First-principles data

LAK on r2SCAN geometries gives an In atom (bonded to 5 O at 2.04 to 2.33 Å) in glassy InGaZnO4 (undefected host, quenched structure no. 6) (remark: such values missed their lab check, which had only other elements; a learned potential made the glass) a C_Q (e²qQ/h) of ¹¹⁵In of 292 MHz.